Relaxed structures from a DFT study of Sn on Si's site at the C core of the basal 90° Shockley partial in SiC (P63mc)

They can include metastable forms and reference structures, such as a clean host or a free molecule. Learned potentials proposed many of the starting structures, and made any amorphous part.

The defect in the dipole's cell (C448Si447Sn, charge -2), relaxed in r2SCAN:
896
Lattice="19.5304 -20.1947 -1.4829 17.7455 20.1947 1.5496 0 0 12.3107" pbc="T T T"
C 19.092 -17.972 -0.003
Si 20.895 -17.349 0.006
C 20.978 -15.452 0.021
C 15.685 -15.426 0.001
Si 17.46 -14.803 0.012
Si 22.774 -14.829 0.029
C 17.498 -12.91 0.026
C 22.813 -12.92 0.042
Si 15.736 -12.278 0.02
Si 21.041 -12.288 0.037
C 10.431 -10.413 0.022
C 15.738 -10.401 0.03
C 21.053 -10.392 0.046
Si 13.965 -9.78 0.027
Si 19.274 -9.762 0.041
C 8.652 -7.946 0.016
C 13.948 -7.906 0.035
C 19.255 -7.867 0.05
Si 10.43 -7.357 0.026
Si 15.702 -7.262 0.042
C 10.432 -5.522 0.031
C 31.81 -5.319 0.037
Si 6.963 -4.803 0.002
Si 12.159 -4.818 0.042
Si 28.18 -4.577 0.039
C 7.066 -2.896 -0.014
C 33.726 -2.815 0.014
C 28.17 -2.602 0.006
Si 10.376 -2.358 0.043
Si 5.344 -2.237 -0.024
Si 31.962 -2.152 -0.008
C 10.275 -0.518 0.05
Si 26.387 -12.311 0.054
C 26.399 -10.391 0.058
Si 24.62 -9.747 0.056
C 24.617 -7.829 0.065
C 29.973 -7.825 0.055
Si 21.026 -7.232 0.059
Si 26.401 -7.178 0.068
C 15.661 -5.384 0.053
C 20.977 -5.342 0.073
C 26.386 -5.256 0.08
Si 17.405 -4.732 0.063
Si 22.744 -4.694 0.086
C 12.131 -2.95 0.051
C 17.308 -2.843 0.076
C 22.633 -2.801 0.112
Si 15.515 -2.225 0.069
Si 20.805 -2.189 0.097
Si 26.229 -2.076 0.129
C 15.33 -0.34 0.074
C 20.595 -0.306 0.112
Si 13.519 0.269 0.077
Si 18.787 0.318 0.089
Si 24.052 0.37 0.184
C 25.845 -0.22 0.295
C 29.616 -0.196 1.31
Si 31.404 0.385 1.438
Si 18.239 -17.336 1.536
Si 14.831 -14.777 1.541
C 7.784 -5.477 1.549
C 4.429 -2.887 1.512
C 30.994 -2.761 1.542
Si 2.708 -2.215 1.502
Si 34.662 -2.188 1.548
Si 29.207 -2.052 1.507
C 2.886 -0.32 1.482
C 34.864 -0.294 1.512
Si 4.729 0.279 1.452
Si 36.668 0.329 1.535
C 4.931 2.184 1.489
C 31.58 2.273 1.511
Si 6.78 2.785 1.5
Si 33.355 2.88 1.531
Si 28.165 3.023 1.529
C 6.813 4.7 1.525
C 28.178 4.87 1.544
Si 8.627 5.3 1.545
Si 29.947 5.452 1.546
C 8.634 7.233 1.547
Si 10.431 10.437 1.545
C 15.798 12.305 1.54
Si 17.584 12.928 1.542
Si 12.242 12.971 1.534
C 17.641 14.82 1.529
C 22.926 14.783 1.544
Si 14.096 15.481 1.519
Si 19.436 15.45 1.532
C 19.546 17.345 1.516
Si 17.805 17.993 1.506
C 23.649 -15.469 1.568
C 18.324 -15.444 1.55
Si 20.108 -14.816 1.56
C 14.856 -12.896 1.556
C 20.15 -12.915 1.573
C 25.484 -12.934 1.591
Si 13.091 -12.27 1.553
Si 18.383 -12.286 1.567
Si 23.71 -12.294 1.584
C 13.089 -10.407 1.564
C 18.39 -10.398 1.576
C 23.724 -10.387 1.591
Si 11.315 -9.8 1.564
Si 16.615 -9.768 1.572
Si 21.943 -9.756 1.588
Si 27.292 -9.748 1.599
C 11.306 -7.942 1.571
C 16.595 -7.882 1.58
C 21.931 -7.852 1.597
C 27.297 -7.818 1.604
Si 7.77 -7.331 1.551
Si 13.06 -7.296 1.575
Si 18.357 -7.246 1.589
Si 23.709 -7.21 1.605
Si 29.08 -7.173 1.593
C 13.034 -5.432 1.584
C 18.308 -5.361 1.602
C 23.671 -5.311 1.62
C 29.092 -5.237 1.581
Si 9.56 -4.909 1.558
Si 14.767 -4.757 1.593
Si 20.063 -4.716 1.614
Si 30.923 -4.662 1.572
Si 25.449 -4.646 1.628
C 9.591 -3.099 1.557
C 14.69 -2.871 1.604
C 19.953 -2.825 1.632
Si 7.917 -2.394 1.622
Si 12.908 -2.265 1.597
Si 18.144 -2.205 1.621
C 12.711 -0.383 1.618
C 17.954 -0.321 1.627
Si 10.89 0.197 1.566
Si 16.139 0.298 1.624
C 10.537 2.114 1.576
C 15.944 2.195 1.606
C 21.253 2.228 1.627
C 26.43 2.391 1.635
Si 12.319 2.77 1.593
Si 17.701 2.831 1.61
Si 22.988 2.877 1.635
C 12.249 4.68 1.573
C 17.617 4.723 1.594
C 22.923 4.762 1.605
Si 14.025 5.326 1.581
Si 19.379 5.362 1.597
Si 24.664 5.434 1.595
C 13.996 7.238 1.567
C 19.341 7.256 1.581
C 24.645 7.303 1.579
C 29.954 7.32 1.562
Si 12.207 7.862 1.562
Si 17.558 7.874 1.575
Si 22.87 7.898 1.581
Si 28.18 7.926 1.564
C 12.208 9.779 1.551
C 17.55 9.767 1.561
C 22.859 9.768 1.57
Si 15.775 10.401 1.554
Si 21.093 10.401 1.564
Si 26.399 10.389 1.571
C 21.107 12.289 1.551
Si 22.883 12.904 1.554
C 25.358 -2.746 1.664
Si 23.494 -2.157 1.657
C 23.228 -0.279 1.707
Si 21.427 0.337 1.66
Si 26.625 0.546 1.878
C 8.378 -0.644 2.028
C 9.837 -0.591 2.833
Si 28.829 0.549 2.813
C 5.467 -0.36 3.026
C 32.228 -0.265 2.991
Si 2.036 0.316 3.016
Si 34.026 0.346 3.045
C 2.224 2.211 3.029
C 29.006 2.395 3.047
Si 4.046 2.821 3.03
C 16.884 17.359 3.046
C 19.091 -17.973 3.077
Si 20.892 -17.35 3.088
C 20.977 -15.453 3.1
C 15.686 -15.427 3.078
Si 17.461 -14.804 3.09
Si 22.773 -14.829 3.109
C 17.498 -12.911 3.103
C 22.812 -12.92 3.12
Si 15.736 -12.277 3.098
Si 21.041 -12.289 3.115
Si 26.386 -12.314 3.134
C 10.429 -10.413 3.1
C 15.738 -10.4 3.108
C 21.053 -10.393 3.123
C 26.399 -10.393 3.136
Si 13.964 -9.777 3.105
Si 19.274 -9.763 3.118
Si 24.62 -9.748 3.133
C 8.651 -7.942 3.092
C 13.947 -7.903 3.114
C 19.256 -7.868 3.128
C 24.618 -7.83 3.142
C 29.973 -7.827 3.132
Si 10.422 -7.335 3.108
Si 15.702 -7.262 3.12
Si 21.026 -7.232 3.137
Si 26.401 -7.179 3.145
C 10.415 -5.488 3.117
C 15.659 -5.386 3.131
C 31.81 -5.32 3.114
Si 6.931 -4.845 3.095
Si 12.149 -4.808 3.119
Si 17.402 -4.732 3.142
Si 28.18 -4.577 3.117
C 6.981 -2.994 3.103
C 12.106 -2.94 3.125
C 33.728 -2.815 3.091
C 28.17 -2.602 3.083
Si 10.346 -2.379 3.08
Si 5.303 -2.258 3.054
Si 31.963 -2.152 3.069
Si 7.26 0.242 3.111
C 7.608 2.134 3.052
C 13.233 2.142 3.141
C 34.198 2.237 3.069
Si 9.494 2.682 3.082
Si 15.003 2.794 3.144
Si 30.764 2.944 3.055
C 9.507 4.629 3.086
C 14.931 4.695 3.124
C 20.278 4.736 3.14
C 25.547 4.834 3.135
C 30.81 4.816 3.081
Si 5.924 5.342 3.061
Si 11.308 5.274 3.106
Si 16.702 5.341 3.129
Si 22.031 5.382 3.14
Si 27.3 5.47 3.093
C 11.307 7.211 3.097
C 16.669 7.244 3.114
C 21.998 7.268 3.122
C 27.296 7.329 3.101
Si 9.529 7.862 3.09
Si 14.88 7.859 3.109
Si 20.22 7.883 3.117
Si 25.521 7.919 3.114
C 9.537 9.789 3.084
C 14.881 9.764 3.095
C 20.209 9.767 3.103
C 25.513 9.777 3.11
Si 13.104 10.411 3.088
Si 18.438 10.4 3.097
Si 23.741 10.394 3.106
C 13.126 12.325 3.075
C 18.457 12.295 3.083
C 23.743 12.265 3.096
Si 14.919 12.94 3.075
Si 20.236 12.919 3.087
C 14.972 14.837 3.061
C 20.288 14.803 3.075
Si 22.073 15.425 3.08
Si 16.775 15.462 3.063
C 20.977 -5.342 3.151
C 26.386 -5.257 3.157
Si 22.744 -4.694 3.164
C 17.301 -2.843 3.155
C 22.633 -2.801 3.19
Si 15.5 -2.225 3.154
Si 20.805 -2.189 3.176
Si 26.23 -2.076 3.206
C 15.306 -0.343 3.156
C 20.593 -0.306 3.193
Si 13.445 0.234 3.195
Si 18.783 0.317 3.171
C 18.611 2.211 3.152
C 23.87 2.26 3.18
Si 20.358 2.849 3.16
Si 25.57 2.973 3.171
Si 24.053 0.37 3.261
C 25.846 -0.22 3.372
C 29.617 -0.196 4.387
Si 31.406 0.385 4.516
Si 18.239 -17.336 4.616
C 18.324 -15.444 4.629
Si 14.831 -14.777 4.618
Si 20.108 -14.816 4.64
C 14.856 -12.896 4.634
Si 13.091 -12.269 4.631
Si 18.383 -12.286 4.645
C 13.088 -10.406 4.64
Si 11.313 -9.798 4.639
Si 16.615 -9.767 4.649
C 11.304 -7.938 4.644
Si 7.776 -7.333 4.631
C 7.789 -5.481 4.628
Si 9.542 -4.849 4.646
Si 30.923 -4.662 4.65
C 4.405 -2.88 4.597
C 30.995 -2.761 4.619
Si 7.842 -2.294 4.62
Si 2.684 -2.217 4.586
Si 34.661 -2.189 4.627
Si 29.208 -2.052 4.584
C 7.933 -0.404 4.629
C 2.846 -0.321 4.569
C 34.862 -0.295 4.592
Si 4.646 0.29 4.569
Si 36.663 0.329 4.617
C 10.327 2.023 4.649
C 4.893 2.186 4.584
C 31.582 2.273 4.588
Si 6.732 2.791 4.595
Si 33.356 2.88 4.608
Si 28.165 3.023 4.606
C 12.195 4.611 4.649
C 6.797 4.697 4.608
C 28.178 4.87 4.622
Si 8.614 5.28 4.628
Si 29.947 5.453 4.623
C 8.631 7.22 4.627
C 13.98 7.215 4.644
C 29.954 7.32 4.639
Si 12.197 7.849 4.636
Si 28.18 7.927 4.641
C 12.205 9.771 4.626
C 17.55 9.765 4.637
C 22.859 9.769 4.647
Si 10.429 10.434 4.622
Si 15.775 10.4 4.63
Si 21.09 10.398 4.641
Si 26.399 10.392 4.647
C 15.798 12.304 4.616
C 21.099 12.281 4.629
Si 17.583 12.927 4.618
Si 22.873 12.891 4.633
Si 12.241 12.971 4.611
C 17.639 14.819 4.606
C 22.904 14.758 4.625
Si 19.432 15.449 4.609
Si 14.096 15.481 4.596
C 19.538 17.344 4.593
Si 17.798 17.992 4.583
C 17.973 19.888 4.562
C 23.644 -15.466 4.653
C 20.15 -12.915 4.651
C 25.482 -12.935 4.671
Si 23.709 -12.294 4.664
C 18.39 -10.398 4.654
C 23.724 -10.387 4.67
Si 21.943 -9.756 4.665
Si 27.292 -9.748 4.677
C 16.595 -7.881 4.658
C 21.932 -7.852 4.675
C 27.297 -7.818 4.681
Si 13.057 -7.29 4.652
Si 18.356 -7.246 4.667
Si 23.709 -7.211 4.683
Si 29.08 -7.173 4.67
C 13.026 -5.423 4.662
C 18.307 -5.361 4.68
C 23.671 -5.311 4.698
C 29.093 -5.237 4.658
Si 14.763 -4.756 4.67
Si 20.062 -4.716 4.691
Si 25.449 -4.646 4.705
C 9.551 -2.985 4.656
C 14.672 -2.885 4.683
C 19.951 -2.825 4.71
C 25.359 -2.746 4.741
Si 12.877 -2.248 4.675
Si 18.139 -2.205 4.698
Si 23.496 -2.157 4.734
C 12.631 -0.444 4.683
C 17.942 -0.321 4.708
Si 9.783 0.128 4.664
Si 16.114 0.292 4.7
Si 21.43 0.337 4.736
C 15.939 2.19 4.68
C 21.255 2.228 4.703
C 26.43 2.391 4.713
Si 12.217 2.65 4.661
Si 17.696 2.827 4.685
Si 22.989 2.878 4.712
C 17.614 4.719 4.67
C 22.924 4.762 4.682
Si 13.991 5.289 4.655
Si 19.376 5.361 4.673
Si 24.664 5.435 4.672
C 19.339 7.255 4.657
C 24.645 7.303 4.656
Si 17.555 7.871 4.651
Si 22.87 7.898 4.658
C 23.231 -0.279 4.785
Si 26.626 0.546 4.955
Si 28.83 0.549 5.889
C 6.984 -2.975 6.137
Si 5.292 -2.257 6.139
Si 31.963 -2.152 6.147
C 5.427 -0.355 6.128
C 32.228 -0.265 6.07
Si 2.027 0.317 6.115
Si 7.211 0.25 6.095
Si 34.025 0.346 6.125
C 2.215 2.211 6.117
C 34.198 2.237 6.148
C 29.006 2.395 6.125
Si 4.031 2.827 6.128
Si 30.764 2.943 6.133
Si 5.919 5.343 6.148
C 14.971 14.836 6.138
Si 16.774 15.461 6.141
C 16.882 17.358 6.126
C 19.09 -17.972 6.159
Si 20.891 -17.348 6.175
C 20.976 -15.452 6.181
C 15.685 -15.426 6.156
Si 17.46 -14.804 6.167
Si 22.772 -14.828 6.194
C 17.498 -12.91 6.18
C 22.812 -12.919 6.201
Si 15.736 -12.277 6.175
Si 21.041 -12.288 6.193
Si 26.386 -12.312 6.214
C 10.43 -10.414 6.175
C 15.737 -10.4 6.185
C 21.053 -10.392 6.201
C 26.399 -10.392 6.214
Si 13.964 -9.778 6.181
Si 19.274 -9.762 6.196
Si 24.62 -9.747 6.211
C 8.652 -7.948 6.17
C 13.947 -7.904 6.188
C 19.256 -7.868 6.205
C 24.618 -7.83 6.22
C 29.973 -7.826 6.209
Si 10.42 -7.333 6.176
Si 15.702 -7.261 6.197
Si 21.026 -7.232 6.214
Si 26.401 -7.178 6.223
C 10.408 -5.483 6.182
C 15.657 -5.385 6.209
C 20.978 -5.342 6.228
C 26.386 -5.256 6.234
C 31.81 -5.319 6.192
Si 6.931 -4.838 6.153
Si 12.14 -4.801 6.2
Si 17.4 -4.73 6.218
Si 22.744 -4.694 6.241
Si 28.181 -4.577 6.194
C 12.079 -2.925 6.22
C 17.295 -2.841 6.232
C 33.728 -2.815 6.17
C 28.171 -2.603 6.16
Si 10.31 -2.36 6.248
Si 15.489 -2.223 6.217
C 15.267 -0.343 6.238
Si 13.374 0.23 6.201
Si 18.788 0.318 6.242
C 7.584 2.139 6.153
C 13.214 2.137 6.202
C 18.614 2.211 6.225
Si 9.475 2.671 6.198
Si 14.993 2.789 6.205
Si 20.359 2.849 6.235
Si 25.57 2.973 6.249
C 9.501 4.62 6.184
C 14.924 4.69 6.197
C 20.279 4.736 6.216
C 25.547 4.834 6.212
C 30.81 4.816 6.158
Si 11.302 5.267 6.182
Si 16.699 5.339 6.201
Si 22.031 5.382 6.216
Si 27.301 5.469 6.17
C 11.304 7.206 6.175
C 16.667 7.242 6.189
C 21.998 7.268 6.199
C 27.296 7.328 6.178
Si 9.527 7.858 6.167
Si 14.877 7.856 6.179
Si 20.22 7.882 6.194
Si 25.521 7.918 6.191
C 9.536 9.787 6.161
C 14.88 9.762 6.168
C 20.208 9.765 6.181
C 25.514 9.777 6.187
Si 13.103 10.408 6.162
Si 18.438 10.399 6.174
Si 23.741 10.393 6.184
C 13.125 12.324 6.152
C 18.455 12.295 6.16
C 23.745 12.265 6.175
Si 14.918 12.939 6.152
Si 20.233 12.917 6.164
C 20.28 14.803 6.154
Si 22.062 15.422 6.158
C 22.633 -2.801 6.267
Si 20.806 -2.189 6.251
Si 26.23 -2.076 6.284
C 20.596 -0.305 6.267
Si 24.054 0.37 6.338
C 23.87 2.26 6.258
C 9.756 -0.562 6.537
C 25.847 -0.22 6.45
C 8.232 -0.553 7.354
C 29.616 -0.196 7.465
Si 31.405 0.385 7.594
C 17.968 19.888 7.649
Si 18.236 -17.334 7.695
C 23.649 -15.467 7.735
C 18.322 -15.442 7.707
Si 14.831 -14.777 7.696
Si 20.106 -14.813 7.719
C 14.856 -12.896 7.711
C 20.149 -12.914 7.729
Si 13.091 -12.27 7.708
Si 18.382 -12.285 7.723
Si 23.71 -12.292 7.742
C 13.088 -10.406 7.717
C 18.39 -10.397 7.732
C 23.724 -10.386 7.747
Si 11.314 -9.799 7.713
Si 16.615 -9.767 7.727
Si 21.943 -9.755 7.743
C 11.304 -7.94 7.714
C 16.595 -7.882 7.735
Si 7.771 -7.343 7.704
Si 13.058 -7.295 7.724
Si 18.357 -7.246 7.744
Si 29.08 -7.172 7.747
C 7.781 -5.494 7.694
C 13.029 -5.429 7.733
C 29.093 -5.236 7.736
Si 9.546 -4.903 7.734
Si 14.761 -4.754 7.745
Si 30.923 -4.662 7.727
C 4.41 -2.884 7.678
C 30.995 -2.761 7.697
Si 7.875 -2.38 7.652
Si 2.69 -2.217 7.671
Si 34.66 -2.189 7.707
Si 29.207 -2.052 7.662
C 2.861 -0.321 7.663
C 34.861 -0.295 7.673
Si 4.668 0.295 7.673
Si 36.663 0.33 7.703
C 10.495 2.088 7.747
C 4.897 2.192 7.674
C 15.943 2.195 7.745
C 31.581 2.273 7.666
Si 12.295 2.749 7.736
Si 6.738 2.798 7.684
Si 33.355 2.88 7.686
Si 28.165 3.022 7.684
C 6.8 4.702 7.693
C 12.232 4.663 7.727
C 17.616 4.722 7.744
C 28.178 4.87 7.699
Si 8.617 5.288 7.715
Si 14.014 5.317 7.731
Si 19.378 5.362 7.748
Si 24.664 5.434 7.749
Si 29.947 5.452 7.7
C 8.632 7.224 7.708
C 13.99 7.231 7.722
C 19.34 7.255 7.734
C 24.645 7.303 7.734
C 29.954 7.32 7.716
Si 12.201 7.853 7.711
Si 17.557 7.873 7.726
Si 22.87 7.897 7.735
Si 28.18 7.926 7.718
C 12.206 9.773 7.702
C 17.55 9.766 7.713
C 22.858 9.768 7.724
Si 10.43 10.435 7.698
Si 15.775 10.4 7.705
Si 21.09 10.397 7.718
Si 26.4 10.388 7.724
C 15.797 12.304 7.693
C 21.099 12.281 7.706
Si 17.582 12.927 7.696
Si 22.873 12.892 7.71
Si 12.241 12.971 7.688
C 17.637 14.819 7.685
C 22.903 14.763 7.701
Si 19.428 15.448 7.69
Si 14.096 15.481 7.674
C 19.532 17.344 7.679
Si 17.793 17.991 7.667
C 25.483 -12.933 7.751
Si 27.292 -9.746 7.754
C 21.932 -7.851 7.752
C 27.297 -7.816 7.759
Si 23.709 -7.21 7.76
C 18.307 -5.361 7.755
C 23.671 -5.311 7.775
Si 20.062 -4.716 7.768
Si 25.449 -4.646 7.783
C 9.559 -3.079 7.77
C 14.67 -2.866 7.758
C 19.952 -2.825 7.785
C 25.359 -2.746 7.819
Si 12.878 -2.264 7.758
Si 18.142 -2.204 7.769
Si 23.496 -2.157 7.812
C 12.581 -0.388 7.803
C 17.952 -0.32 7.774
Si 16.132 0.299 7.752
Si 21.43 0.337 7.813
C 21.255 2.229 7.78
C 26.43 2.391 7.791
Si 17.7 2.831 7.756
Si 22.989 2.878 7.789
C 22.924 4.762 7.76
C 23.231 -0.279 7.862
Si 10.693 0.176 7.907
Si 26.625 0.546 8.033
Si 7.501 0.211 8.971
Si 28.829 0.549 8.968
C 5.614 -0.361 9.144
C 32.226 -0.265 9.148
C 19.089 -17.971 9.235
Si 20.891 -17.346 9.249
C 15.685 -15.426 9.233
Si 17.459 -14.803 9.245
C 8.65 -7.947 9.249
Si 6.935 -4.855 9.225
C 6.999 -3 9.192
C 33.727 -2.815 9.249
C 28.17 -2.602 9.238
Si 5.332 -2.257 9.201
Si 31.962 -2.152 9.225
Si 2.043 0.318 9.201
Si 34.023 0.347 9.203
C 7.682 2.115 9.184
C 2.225 2.214 9.2
C 34.195 2.237 9.226
C 29.005 2.395 9.203
Si 4.048 2.824 9.217
Si 30.764 2.943 9.21
C 30.81 4.816 9.236
Si 5.924 5.343 9.231
Si 27.3 5.469 9.248
Si 9.531 7.867 9.244
C 9.538 9.793 9.238
C 14.882 9.769 9.246
Si 13.105 10.413 9.239
C 13.125 12.326 9.229
C 18.455 12.295 9.238
Si 14.919 12.94 9.229
Si 20.233 12.916 9.242
C 14.971 14.837 9.217
C 20.282 14.802 9.232
Si 22.065 15.42 9.238
Si 16.774 15.461 9.221
C 16.882 17.359 9.208
C 20.975 -15.449 9.258
Si 22.771 -14.826 9.269
C 17.498 -12.91 9.258
C 22.811 -12.918 9.277
Si 15.736 -12.277 9.253
Si 21.04 -12.287 9.271
Si 26.388 -12.308 9.29
C 10.43 -10.414 9.252
C 15.737 -10.4 9.263
C 21.052 -10.391 9.279
C 26.4 -10.389 9.292
Si 13.965 -9.779 9.258
Si 19.273 -9.762 9.274
Si 24.62 -9.746 9.289
C 13.947 -7.905 9.264
C 19.256 -7.867 9.282
C 24.618 -7.829 9.298
C 29.973 -7.823 9.287
Si 10.426 -7.352 9.257
Si 15.702 -7.261 9.273
Si 21.026 -7.232 9.292
Si 26.401 -7.177 9.3
C 10.425 -5.512 9.265
C 15.659 -5.383 9.282
C 20.978 -5.342 9.305
C 26.386 -5.256 9.312
C 31.81 -5.319 9.27
Si 12.158 -4.825 9.278
Si 17.404 -4.731 9.294
Si 22.744 -4.694 9.318
Si 28.181 -4.577 9.272
C 12.126 -2.956 9.296
C 17.304 -2.842 9.305
C 22.633 -2.8 9.345
Si 10.367 -2.419 9.317
Si 15.508 -2.224 9.293
Si 20.806 -2.189 9.328
C 15.319 -0.339 9.291
C 20.595 -0.305 9.344
Si 13.502 0.272 9.283
Si 18.788 0.319 9.316
C 13.267 2.17 9.274
C 18.612 2.213 9.301
C 23.869 2.26 9.336
Si 9.56 2.692 9.266
Si 15.03 2.813 9.282
Si 20.359 2.85 9.312
Si 25.57 2.973 9.327
C 9.528 4.636 9.258
C 14.943 4.709 9.273
C 20.279 4.737 9.293
C 25.546 4.834 9.29
Si 11.323 5.293 9.262
Si 16.712 5.349 9.279
Si 22.031 5.383 9.294
C 11.311 7.222 9.254
C 16.674 7.249 9.267
C 21.998 7.268 9.277
C 27.296 7.328 9.255
Si 14.886 7.867 9.257
Si 20.22 7.882 9.271
Si 25.521 7.918 9.269
C 20.208 9.765 9.258
C 25.513 9.776 9.265
Si 18.437 10.4 9.251
Si 23.74 10.39 9.261
C 23.741 12.259 9.251
Si 26.23 -2.076 9.362
Si 24.053 0.37 9.416
C 9.989 -0.597 9.54
C 25.846 -0.22 9.528
C 8.483 -0.644 10.186
C 29.615 -0.196 10.543
C 4.44 -2.882 10.747
Si 7.944 -2.388 10.666
Si 2.718 -2.213 10.741
Si 29.207 -2.052 10.74
C 2.929 -0.32 10.716
C 34.861 -0.294 10.75
Si 4.805 0.276 10.739
Si 31.403 0.385 10.672
C 4.955 2.18 10.743
C 31.58 2.274 10.744
Si 6.81 2.761 10.749
Si 17.8 17.992 10.747
C 17.977 19.889 10.73
Si 18.236 -17.334 10.771
C 23.653 -15.469 10.801
C 18.322 -15.442 10.784
Si 14.831 -14.778 10.774
Si 20.106 -14.813 10.795
C 14.856 -12.897 10.789
C 20.148 -12.913 10.806
C 25.486 -12.937 10.822
Si 13.092 -12.271 10.786
Si 18.382 -12.285 10.8
Si 23.712 -12.294 10.818
C 13.091 -10.409 10.795
C 18.389 -10.397 10.809
C 23.725 -10.387 10.825
Si 11.316 -9.805 10.793
Si 16.615 -9.767 10.804
Si 21.943 -9.755 10.821
Si 27.293 -9.745 10.832
C 11.309 -7.95 10.796
C 16.594 -7.88 10.812
C 21.932 -7.852 10.83
C 27.297 -7.816 10.837
Si 7.771 -7.336 10.787
Si 13.062 -7.301 10.806
Si 18.356 -7.246 10.822
Si 23.709 -7.21 10.838
Si 29.08 -7.171 10.826
C 7.788 -5.482 10.778
C 13.039 -5.437 10.815
C 18.307 -5.361 10.833
C 29.092 -5.236 10.814
Si 9.564 -4.918 10.81
Si 14.77 -4.758 10.824
Si 20.063 -4.716 10.846
Si 30.923 -4.662 10.805
C 9.602 -3.105 10.83
C 14.698 -2.872 10.834
C 30.994 -2.761 10.775
Si 12.921 -2.268 10.831
Si 18.145 -2.206 10.849
Si 34.661 -2.188 10.784
C 12.751 -0.378 10.826
Si 16.144 0.302 10.839
Si 36.663 0.331 10.777
C 10.559 2.108 10.806
C 15.952 2.199 10.829
Si 12.335 2.78 10.812
Si 17.707 2.833 10.837
Si 33.354 2.881 10.764
Si 28.164 3.022 10.762
C 6.823 4.687 10.758
C 12.256 4.687 10.804
C 17.621 4.725 10.824
C 22.923 4.762 10.838
C 28.178 4.87 10.777
Si 8.634 5.3 10.786
Si 14.032 5.333 10.809
Si 19.381 5.364 10.828
Si 24.664 5.434 10.828
Si 29.947 5.452 10.778
C 8.636 7.234 10.782
C 13.999 7.243 10.799
C 19.342 7.257 10.813
C 24.645 7.303 10.812
C 29.954 7.32 10.794
Si 12.209 7.867 10.789
Si 17.56 7.876 10.805
Si 22.87 7.897 10.814
Si 28.18 7.926 10.795
C 12.209 9.782 10.779
C 17.551 9.768 10.792
C 22.858 9.768 10.803
Si 10.431 10.439 10.776
Si 15.776 10.403 10.784
Si 21.089 10.397 10.796
Si 26.399 10.388 10.803
C 15.798 12.306 10.772
C 21.099 12.28 10.783
Si 17.584 12.928 10.775
Si 22.873 12.888 10.787
Si 12.242 12.972 10.766
C 17.64 14.819 10.763
C 22.906 14.755 10.777
Si 19.432 15.449 10.769
Si 14.096 15.481 10.752
C 19.539 17.344 10.76
C 23.671 -5.311 10.853
Si 25.449 -4.646 10.861
C 19.954 -2.825 10.863
C 25.358 -2.746 10.897
Si 23.495 -2.157 10.89
C 17.955 -0.321 10.853
C 23.229 -0.279 10.94
Si 10.941 0.19 10.885
Si 21.428 0.337 10.891
C 21.253 2.229 10.859
C 26.43 2.391 10.869
Si 22.988 2.877 10.867
Si 26.624 0.546 11.111
Si 28.828 0.549 12.046
C 32.226 -0.265 12.225
C 5.58 -0.397 12.269
Sn 8.083 0.116 12.275
Si 2.063 0.315 12.25
Si 34.023 0.347 12.279
C 2.232 2.212 12.263
C 34.195 2.238 12.303
C 7.78 2.264 12.291
C 29.005 2.395 12.28
Si 4.058 2.82 12.27
Si 9.619 2.765 12.333
Si 30.764 2.944 12.288
C 9.563 4.683 12.327
C 30.81 4.816 12.314
Si 5.93 5.336 12.294
Si 11.343 5.319 12.339
Si 27.3 5.47 12.326
C 11.322 7.239 12.33
C 16.675 7.25 12.346
C 27.296 7.329 12.334
Si 9.534 7.87 12.321
Si 14.887 7.87 12.339
Si 25.521 7.918 12.347
C 9.539 9.795 12.316
C 14.883 9.771 12.326
C 20.209 9.767 12.338
C 25.513 9.776 12.343
Si 13.105 10.414 12.32
Si 18.438 10.401 12.331
Si 23.74 10.392 12.34
C 13.125 12.327 12.308
C 18.458 12.296 12.317
C 23.743 12.263 12.33
Si 14.919 12.94 12.308
Si 20.237 12.919 12.32
C 14.972 14.837 12.295
C 20.29 14.804 12.309
Si 22.077 15.427 12.311
Si 16.775 15.461 12.298
C 16.882 17.358 12.284
C 13.268 2.171 12.364
C 18.611 2.212 12.384
C 23.869 2.26 12.413
Si 15.031 2.813 12.369
Si 20.359 2.85 12.393
Si 25.569 2.973 12.404
C 14.945 4.711 12.354
C 20.279 4.737 12.373
C 25.546 4.834 12.368
Si 16.713 5.35 12.359
Si 22.031 5.383 12.373
C 21.998 7.268 12.355
Si 20.22 7.883 12.351
C 17.988 19.889 13.793
